We ran r²SCAN on ZrV2Mn3 in P4/mmm, no. 123 and found that its bare conduction-electron plasma energy Ep is 4.17 eV, its smallest principal Drude plasma energy ħω_p is 2.31 eV, its lowest volume plasmon energy Ep is 15.20 eV, its total solar absorptance of an opaque surface is 45 %, its daylight transmittance of a 10 nm film is 24 % and its energy width ΔE of the hyperbolic window is 0.00 eV.
When CaMg2Cu9 in R-3m, no. 166 is calculated with r²SCAN, the ε1 at 633 nm is -13 and the absorptive part ε2 of the complex permittivity for 633 nm light is 8.5.
When Ba2Tb2Co4O11 in P2, no. 3 is calculated with r2SCAN+U (remark: metallic, and in good metals electrons carry most of the heat), the bulk-to-shear modulus ratio is 2.04, the longitudinal acoustic velocity is 5.88 km s⁻¹, the shear wave velocity is 3.20 km s⁻¹, the Debye velocity is 3.57 km s⁻¹, the θD is 464 K and the minimum lattice thermal conductivity κ_min is 1.3 W/(m·K).
We ran r²SCAN on HfAg3Zn12 in P4/mmm, no. 123 and found that its hafnium 5d occupation number per atom is 4.2, its occupied Hf 5d band centre relative to EF is -2.10 eV, its silver 4d occupation number per atom is 9.8, its occupied Ag 4d band centre relative to EF is -5.71 eV, its zinc 3d occupation number per atom is 10 and its occupied Zn 3d band centre relative to EF is -7.82 eV.